Simulation summary

At the r2SCAN+rVV10 level, SnAgLaTe3 (space group P21/m) shows an elastic modulus c44 of 16.2 GPa, an elastic modulus c55 of 15.8 GPa, an elastic modulus c66 of 42.0 GPa, an elastic modulus c15 of -6.6 GPa, an elastic modulus c25 of -2.3 GPa and an elastic modulus c35 of -10.4 GPa.
At the DFT (r2SCAN) level, Al3Ni12Nb (space group P4/mmm) shows an elastic modulus c11 of 300 GPa, an elastic modulus c12 of 161 GPa, an elastic modulus c13 of 169 GPa, an elastic modulus c33 of 284 GPa, an elastic modulus c44 of 148 GPa and an elastic modulus c66 of 141 GPa.
At the DFT (r2SCAN) level, TaHf4C5 (space group R-3m) shows an elastic modulus c11 of 540 GPa, an elastic modulus c12 of 123 GPa, an elastic modulus c13 of 130 GPa, an elastic modulus c33 of 530 GPa, an elastic modulus c44 of 215 GPa and an elastic modulus c14 of 12.3 GPa.
At the DFT (r2SCAN) level, Sc2ZrNbN4 (space group P2/m) shows an elastic modulus c44 of 181 GPa, an elastic modulus c55 of 184 GPa, an elastic modulus c66 of 170 GPa, an elastic modulus c15 of -25.3 GPa, an elastic modulus c25 of 27.7 GPa and an elastic modulus c35 of -0.2 GPa.
According to DFT (r2SCAN), Ca4MgZnGa2 (space group R-3m) has an elastic modulus c11 of 78.7 GPa, an elastic modulus c12 of 22.9 GPa, an elastic modulus c13 of 10.0 GPa, an elastic modulus c33 of 91.4 GPa, an elastic modulus c44 of 22.9 GPa and an elastic modulus c14 of -12.0 GPa.
At the DFT (r2SCAN) level, AgNa3S2 (space group Ibam) shows an elastic modulus c11 of 52.2 GPa, an elastic modulus c12 of 26.3 GPa, an elastic modulus c13 of 21.7 GPa, an elastic modulus c22 of 50.0 GPa, an elastic modulus c23 of 23.1 GPa and an elastic modulus c33 of 44.9 GPa.
According to r2SCAN+rVV10, TaTiTe4 (space group C2/m) has an elastic modulus c46 of -11.7 GPa.
At the DFT (r2SCAN) level, NaNd2OsO6 (space group P21/c) shows an elastic modulus c44 of 73.4 GPa, an elastic modulus c55 of 54.5 GPa, an elastic modulus c66 of 68.7 GPa, an elastic modulus c15 of -2.8 GPa, an elastic modulus c25 of -8.4 GPa and an elastic modulus c35 of 9.1 GPa.
At the DFT (r2SCAN) level, AlRuW (space group Cmcm) shows an elastic modulus c44 of 106 GPa, an elastic modulus c55 of 147 GPa and an elastic modulus c66 of 147 GPa.
According to DFT (r2SCAN), Y2PtZn3 (space group Pmm2) has an elastic modulus c44 of 34.3 GPa, an elastic modulus c55 of 34.7 GPa and an elastic modulus c66 of 39.0 GPa.
According to r2SCAN+U, NiGaCrO4 (space group Imma) has an elastic modulus c44 of 106 GPa, an elastic modulus c55 of 101 GPa and an elastic modulus c66 of 72.6 GPa.
At the r2SCAN+U level, Ag2NiGaF7 (space group Imma) shows an elastic modulus c11 of 142 GPa, an elastic modulus c12 of 72.4 GPa, an elastic modulus c13 of 58.4 GPa, an elastic modulus c22 of 126 GPa, an elastic modulus c23 of 67.8 GPa and an elastic modulus c33 of 106 GPa.
At the DFT (r2SCAN) level, La2Ru2Ge2C (space group C2/m) shows an elastic modulus c11 of 200 GPa, an elastic modulus c12 of 62.8 GPa, an elastic modulus c13 of 43.7 GPa, an elastic modulus c22 of 194 GPa, an elastic modulus c23 of 84.6 GPa and an elastic modulus c33 of 138 GPa.
At the DFT (r2SCAN) level, PdY2SrO6 (space group P21/c) shows an elastic modulus c46 of -6.4 GPa.
At the DFT (r2SCAN) level, GaFe3Mn (space group P21/m) shows an elastic modulus c11 of 222 GPa, an elastic modulus c12 of 91.8 GPa, an elastic modulus c13 of 77.1 GPa, an elastic modulus c22 of 269 GPa, an elastic modulus c23 of 47.4 GPa and an elastic modulus c33 of 266 GPa.
According to DFT (r2SCAN), AuPd3La2Ge4 (space group P-4m2) has an elastic modulus c11 of 176 GPa, an elastic modulus c12 of 63.4 GPa, an elastic modulus c13 of 97.5 GPa, an elastic modulus c33 of 164 GPa, an elastic modulus c44 of 52.4 GPa and an elastic modulus c66 of 27.8 GPa.